First-principles data

compound  case  functional  remark  nearest Ti neighbour distance from the P solute [Å]  nearest Mo neighbour distance from the P solute [Å]  nearest Si neighbour distance from the P solute [Å]  P solute charge from Bader analysis [e]  Hirshfeld magnetic moment of the phosphorus solute [μ_B]  Voronoi cell volume of the P solute [Å^3]
Si-site P at the commensurate tetragonal MoSi2(110)/TiN(111) heterointerface, Ti-terminated on the TiN side  most stable site, one solute atom per 0.71 nm², matched at 4:9 surface cells, rotated by 0.1°, TiN strained by 0.9% and 0.6%  DFT (r2SCAN)  an idealized interface, with no sites tried inside the TiN  2.39  2.44  2.51  -0.98  0.00  13.0